{"compound": "Mg2 S4 Se1 Zn3", "space_group": "I-4m2", "system": "(1 0 0) face, 3.9 Å thick film", "method": "PBEsol+D3(BJ)", "electron affinity [eV]": 2.95}
{"compound": "SnGe3S4Se4", "space_group": "P222", "method": "r²SCAN+D3(BJ)", "density [g/cm³]": 3.799, "mean distance to the nearest neighbour [Å]": 2.319, "lattice constant a [Å]": 6.011, "lattice constant b [Å]": 6.080, "lattice constant c [Å]": 9.336, "mean distance from Sn to its 4 nearest neighbours [Å]": 2.520}
{"compound": "In1 N8 Sc5 Y2", "space_group": "P4/mmm", "system": "neutral missing N atom (v_N) (next to 1 In, 4 Sc and 1 Y), 32-atom cell, chemical potentials of the pure elements", "method": "DFT-PBEsol", "defect formation energy [eV]": 2.75}
{"compound": "ordered CdSe0.8Te0.2", "space_group": "I-4", "system": "(1 0 0) face, 9.7 Å thick film", "method": "r²SCAN+D3(BJ)", "ionization energy [eV]": 5.70}
{"compound": "ordered Zr0.75Ti0.25Te2", "system": "Cl at the Te position (Cl_Te) (next to 1 Ti and 2 Zr) in a sheet, 1 in every 24 substituted", "method": "DFT-r2SCAN", "lattice constant a [Å]": 7.917, "height between the outermost atoms [Å]": 3.635, "mean distance from the doped site to its 3 nearest neighbours [Å]": 2.726, "change in area per atom [%]": -0.699}
{"compound": "Nb2 O8 Ta1 V1", "space_group": "Imm2", "system": "(0 1 0) face, 3.4 Å thick film", "method": "DFT-HSE06", "remark": "not the ground state; doubtful: it includes the strain energy of another functional's geometry", "surface energy [J/m2]": 0.83}
{"compound": "Si1 Y3", "space_group": "Pnma", "system": "(0 1 0) face, 4.5 Å thick film", "method": "DFT (LDA)", "density of states within about 0.2 eV of the Fermi level [states/eV per atom]": 1.710}
{"compound": "Al1 Mg4 Pt5", "space_group": "P4/mmm", "system": "(1 0 1) face, 8.6 Å thick film", "method": "r²SCAN+SOC", "work function [eV]": 4.07}
{"compound": "Co1 Ni2 Si4 V2", "space_group": "I4mm", "method": "DFT-HSE06", "theoretical band gap [eV]": 0.00}
{"compound": "Ca2 I6 Pb1", "space_group": "P-31m", "system": "2D form, 3-layer", "method": "rVV10", "hole mass (harmonic mean over directions) [m_e]": 8.907}
{"compound": "As2 Bi1 La4 Te1", "space_group": "P2/m", "method": "HSE12s", "density of states within about 0.4 eV of the Fermi level [states/eV per atom]": 0.278}
{"compound": "Hf1 Pt1 Se2 Te2", "space_group": "P-3m1", "system": "neutral Se antisite on the Hf site (Se_Hf), supercell of 24 atoms", "method": "r²SCAN+rVV10", "remark": "doubtful", "density of states within about 0.4 eV of the Fermi level [states/eV per atom]": 0.203}
{"compound": "H6 Mn1 Na1 Rb2", "space_group": "P-3m1", "system": "(11-20) face, 11.9 Å thick film", "method": "HISS", "remark": "doubtful: the result may have an error that comes from the set-up or the analysis", "largest spin moment on one atom [μB]": 1.764}
{"compound": "Nb8Mn", "space_group": "I4/mmm", "method": "HSE12s", "density of states within about 0.4 eV of the Fermi level [states/eV per atom]": 0.991}
{"compound": "C1 N3 Nb2 Ti2", "space_group": "P4/mmm", "system": "(1 1 0) face, 4.3 Å thick film", "method": "DFT-r2SCAN", "mean distance to the nearest neighbour [Å]": 2.110, "distance between the film's outermost nuclei [Å]": 2.409, "shortest distance between two atoms [Å]": 2.034}
{"compound": "RhNi4CuAl6", "space_group": "Amm2", "system": "neutral Ni vacancy (site 1 of 4), 24-atom cell", "method": "r²SCAN-L", "density of states within about 0.4 eV of the Fermi level [states/eV per atom]": 0.401}
{"compound": "Al3 Co1", "space_group": "P63/mmc", "method": "BEEF-vdW", "remark": "without LO-TO splitting", "top optical phonon [cm-1]": 392}
{"compound": "Al1 Hf1 Pt1", "space_group": "P-62m", "system": "(10-10) face, 6.1 Å thick film", "method": "r²SCAN+SOC", "work function [eV]": 4.00}
{"compound": "Ca1 La4 Zn5", "space_group": "P4/mmm", "system": "(1 1 0) face, 10.4 Å thick film", "method": "r²SCAN+SOC", "work function [eV]": 2.94}
{"compound": "In1 La1 Ni2", "space_group": "P63/mmc", "method": "DFT-r2SCAN", "lattice constant a [Å]": 4.447, "lattice constant c [Å]": 9.386}
{"compound": "Mg2Ag2In", "system": "(100) film, about 8 Å thick (on the ordered crystal's own axes), with Cu for the outermost Ag", "method": "SCAN+rVV10", "remark": "doubtful", "density of states within about 0.2 eV of the Fermi level [states/eV per atom]": 0.352}
{"compound": "Cr12 Ga2 Sn1", "space_group": "I4/m", "method": "DFT (LDA)", "remark": "doubtful: it includes the strain energy of another functional's geometry", "energy of mixing from Cr4Sn and Cr4Ga in the I4/m structure [meV/atom]": -1.624}
{"compound": "Bi3 S3 Se1", "space_group": "P21/m", "system": "N at the Se position (N_Se), 1 in every 4 substituted", "method": "DFT-PBEsol", "density of states within about 0.4 eV of the Fermi level [states/eV per atom]": 0.168}
{"compound": "As1 Mo3", "space_group": "Pm-3n", "method": "rSCAN", "density of states within about 0.4 eV of the Fermi level [states/eV per atom]": 0.634}
{"compound": "Ag1 Al5 Co2 Cu2", "space_group": "Cm", "system": "neutral Cu interstitial (Cu_i), supercell of 30 atoms", "method": "DFT-PBEsol", "remark": "doubtful: the average over energy may be far from the value at the Fermi level itself, and can even change the other way", "density of states within about 0.4 eV of the Fermi level [states/eV per atom]": 0.394}
{"compound": "Co1 Pd1 Sn2", "space_group": "P-3m1", "system": "(10-10) face, 6.8 Å thick film", "method": "BLYP", "remark": "doubtful: it includes the strain energy of another functional's geometry", "surface energy [J/m2]": 0.69}
{"compound": "Cr3 Hf2 Si1", "space_group": "P63/mmc", "system": "Ge at the Si position (Ge_Si), doped with 25% germanium", "method": "MS0", "density of states within about 0.4 eV of the Fermi level [states/eV per atom]": 0.855}
{"compound": "Pt2 Sr1 Zr2", "space_group": "I4/mmm", "system": "neutral missing Pt atom (v_Pt), supercell of 25 atoms", "method": "DFT-r2SCAN", "density of states within about 0.4 eV of the Fermi level [states/eV per atom]": 0.674}
{"compound": "Ce1 Cl1 Te1", "space_group": "P4/nmm", "system": "(1 0 0) face, 4.4 Å thick film", "method": "DFT-PBEsol", "net moment [μB/atom]": 0.33}
{"compound": "spinel Mg2VO4", "system": "Ga at the Mg position (Ga_Mg), 1 in every 8 substituted", "method": "DFT-r2SCAN", "remark": "doubtful: it includes the strain energy of another functional's geometry", "substitution energy [eV]": 2.48}
{"compound": "Mg1 Mo1 O6 Ra2", "space_group": "Fm-3m", "system": "neutral Mo interstitial (Mo_i), supercell of 30 atoms", "method": "DFT-r2SCAN", "largest shift of a host atom [Å]": 0.432}
{"compound": "Ni3 Pd1 Se6", "space_group": "R3", "system": "neutral missing Se atom (v_Se) (site 2 of 2), supercell of 30 atoms", "method": "vdW-DF", "density of states within about 0.4 eV of the Fermi level [states/eV per atom]": 0.633}